DFT results

hybrid DFT (HSE06) gives LaCu2GaGe (space group I4mm) (at the lattice parameters of LaRh2GaGe) an average DOS within approximately ±0.2 eV of the Fermi level of 0.308 states/eV per atom.

DFT (PBEsol) predicts that Ti2VSi2 (space group P4/mbm) (uniaxially strained by +1% along [110], zero transverse strain) has an average DOS within approximately ±0.2 eV of the Fermi level of 0.548 states/eV per atom, an elastic strain energy of 1.487 meV atom⁻¹ and a uniaxial stress (tension positive) of 3.271 GPa.

LAK predicts that Fe2O3 (iron sesquioxide) (space group R-3c) (remark: doubtful: the result may owe much to the strain of another method's geometry) has an average DOS within approximately ±0.2 eV of the Fermi level of 0.429 states/eV per atom, a spin polarization ratio near the Fermi energy of -1.13 % and a largest local spin magnetic moment μ_spin of 4.147 Bohr magnetons. Experimentally, Fe2O3 (R-3c) has an ordered moment of 5 μB (α, corundum, for Fe, approximate, neutron diffraction).

DFT (LDA) gives ordered PrCuGe0.5Sn0.5 (space group P-6m2) an average DOS within approximately ±0.2 eV of the Fermi level of 4.415 states/eV per atom, a spin polarization ratio near the Fermi energy of 95.82 % and a largest local spin magnetic moment μ_spin of 2.012 Bohr magnetons.

optB88-vdW predicts that NbWAl (space group Cmcm) has an average DOS within approximately ±0.2 eV of the Fermi level of 0.420 states/eV per atom.

DFT (LDA) predicts that 1T-silicon ditelluride (+2.4% biaxial strain in (0001), no Poisson relaxation) has an average DOS within approximately ±0.2 eV of the Fermi level of 0.514 states/eV per atom, a mean magnitude of the group velocity on the Fermi surface of 4.686 10⁵ m/s, an elastic strain energy of 11.79 meV atom⁻¹ and a ⟨σ∥⟩ (tension positive) of 2.938 GPa.

PBEsol+SOC gives Co3NiAl4 (space group Im-3m) an average DOS within approximately ±0.2 eV of the Fermi level of 0.596 states/eV per atom, a largest local spin magnetic moment μ_spin of 0.243 Bohr magnetons and a max. abs. orbital moment on a single atom of 0.012 Bohr magnetons.

DFT (PBEsol) gives Al2B3N4As (space group Imm2) (at the lattice parameters of Al2B3N4P) an average DOS within approximately ±0.2 eV of the Fermi level of 0.040 states/eV per atom.

hybrid DFT (HSE06) predicts that GdPd2In (space group Fm-3m) (ε_biax = -1% in the (001) plane) has an average DOS within approximately ±0.2 eV of the Fermi level of 0.471 states/eV per atom, a spin polarization ratio near the Fermi energy of -6.96 %, a largest local spin magnetic moment μ_spin of 7.117 Bohr magnetons, an elastic strain energy of 1.911 meV atom⁻¹ and a ⟨σ∥⟩ (tension positive) of -1.400 GPa.

hybrid DFT (HSE06) predicts that Ca4Au (space group Pm-3m) (at the lattice parameters of Ca4Ni) has an average DOS within approximately ±0.2 eV of the Fermi level of 0.954 states/eV per atom.

DFT (PBEsol) predicts that LiMoOsAl (space group F-43m) (ε_biax = -1.2% in the (001) plane) has an average DOS within approximately ±0.2 eV of the Fermi level of 0.129 states/eV per atom, an elastic strain energy of 3.266 meV atom⁻¹ and a ⟨σ∥⟩ (tension positive) of -3.170 GPa.

BLYP gives NbNi4Ga (space group C2/m) (ε_biax = +2% in the (010) plane) an average DOS within approximately ±0.2 eV of the Fermi level of 0.768 states/eV per atom.

DFT (PBEsol) predicts that Ti4C5 (space group I4/m) has an average DOS within approximately ±0.2 eV of the Fermi level of 0.376 states/eV per atom.

DFT (PBEsol) predicts that LiPtGa2 (space group Fm-3m) (on the lattice of LiPtAl2) has an average DOS within approximately ±0.2 eV of the Fermi level of 0.224 states/eV per atom and a mean magnitude of the group velocity on the Fermi surface of 10.76 10⁵ m/s.

HSEsol+SOC predicts that BaAgAl2Si (space group Imm2) (on the lattice of BaMgAl2Si) has an average DOS within approximately ±0.2 eV of the Fermi level of 0.252 states/eV per atom.

r²SCAN+SOC gives La2GaAl2Ge (space group P-6m2) (ε_biax = +1% in the (0001) plane) an average DOS within approximately ±0.2 eV of the Fermi level of 0.404 states/eV per atom.